[SevenNet-l3i5 (machine-learned potential)] orthorhombic Pb₂HgSnS₄ (lead mercury tin sulfide) (#25): formation energy = -0.4 eV per atom